First-principles data

VMo3Ga2C2 [P3m1], neutral C-on-Ga antisite (next to 6 Ga and 6 Mo), 32-atom cell, from the pure elements | r2SCAN+D3(BJ)+SOC | E$_{form}$: 3.50 eV
Hf$_2$GaN [R$\bar{3}$m], Ta$_{\mathrm{Hf}}$, 1 of 14 replaced | DFT (r2SCAN) | mean density of states in a window of roughly ±0.4 eV centred on E$_F$: 0.337 states/eV per atom
In$_3$Al$_2$N$_3$P$_2$ [Cm], neutral V$_{\mathrm{In}}$ (site 3 of 3), 30-atom simulation cell | DFT (r2SCAN) | total spin moment per cell: 1 Bohr magnetons | maximum spin magnetic moment on a single atom: 0.482 Bohr magnetons
Mg$_4$IrPtAl$_2$ (11$\bar{2}$0) [P$\bar{6}$m2], 6.5 Å slab | DFT (PBEsol) | surface formation energy: 1.38 J/m2
Ni$_3$B [P1] | DFT (LDA) | mean density of states in a window of roughly ±0.4 eV centred on E$_F$: 0.852 states/eV per atom
Mg$_4$NiO$_5$ (100) [C2/m], 4.3 Å slab | SevenNet-l3i5+D3(BJ) (machine-learned potential) | surface formation energy: 3.43 J/m2
LaPd$_2$GeSb [Cmme], Pb$_{\mathrm{Ge}}$, 1 of 6 replaced | TM | mean density of states in a window of roughly ±0.4 eV centred on E$_F$: 0.445 states/eV per atom
K$_3$CrH$_6$ [Fm$\bar{3}$m] | BLYP | theoretical band gap: 2.20 eV
NiO [R$\bar{3}$m] | PBEsol+U | maximum spin magnetic moment on a single atom: 1.720 Bohr magnetons; vs measured: ordered moment = 2 μB (rhombohedral, for Ni, neutron diffraction)
In$_2$S [R$\bar{3}$m], neutral V$_{\mathrm{S}}$, 24-atom simulation cell | hybrid DFT (HSE06) | mean density of states in a window of roughly ±0.4 eV centred on E$_F$: 0.318 states/eV per atom
TaGeSb, (100) film, about 7 Å thick (on the ordered crystal's own axes), with Nb for the outermost Ta | DFT (r2SCAN) | mean density of states in a window of roughly ±0.2 eV centred on E$_F$: 0.762 states/eV per atom
CuSnBiTe3 [P21/m], (010) surface, 8.5 Å film | r2SCAN+SOC (remark: doubtful: it includes the strain energy of another functional's geometry) | surface formation energy: 0.22 J/m2
Mo$_3$VS$_5$Se$_3$ [P3m1], neutral S$_{\mathrm{Mo}}$ (site 1 of 3), 36-atom simulation cell | r2SCAN+D3(BJ) | mean density of states in a window of roughly ±0.4 eV centred on E$_F$: 0.219 states/eV per atom | spin polarization P close to the Fermi level: -20.23 % | total spin moment per cell: 2.858 Bohr magnetons | maximum spin magnetic moment on a single atom: 0.944 Bohr magnetons
In$_4$SbTe$_3$ (100) [I4/mmm], 6.1 Å slab | DFT (PBEsol) | work function: 4.49 eV
YCu$_6$O$_8$ [Fm$\bar{3}$m], B$_{\mathrm{O}}$, 1 of 32 replaced | DFT (r2SCAN) | mean density of states in a window of roughly ±0.4 eV centred on E$_F$: 0.468 states/eV per atom
Zr$_3$Ti$_2$Zn, (110) film, with a thickness of about 9 Å | PBEsol+DMFT | theoretical band gap: 0.00 eV